DFT results

According to r²SCAN, LiMgFeO3 (Imm2) (-0.75% uniaxial strain along [001]) has a highest spin moment of any atom of 4.037 μ_B, an energy relative to the unstrained structure of 0.391 meV/atom and an axial stress under uniaxial loading (tensile positive) of -1.719 GPa.
At the r²SCAN level, CoAlGe (Pnma) shows a lattice constant a of 7.738 angstrom, a length of lattice vector b of 3.937 angstrom, a cell parameter along the c axis of 5.587 angstrom, a ρ_calc of 6.186 g/cm3 and an average nearest-neighbour interatomic distance of 2.369 angstrom.
At the PET-OMat-S (machine-learned potential) level, LaCoSiP (P4/nmm) shows a ΔHf of -0.95 eV per atom.
According to r²SCAN, CdZn5Se4Te2 (P31m) (-0.8% biaxial strain in the (0001) plane) has an atomic volume of 25.3 A^3/atom.